[r2SCAN ΔSCF] gallium nitride (GaN), Be interstitial (Be_i), charge +2, atom: Be with 3 N at 1.68 Å and 6 Ga at 2.26 to 2.60 Å, part of the defect (remark: such values missed their lab check, which had only other elements): ΔEB(Be 1s) relative to Be_Ga (q = -1) = 2.76 eV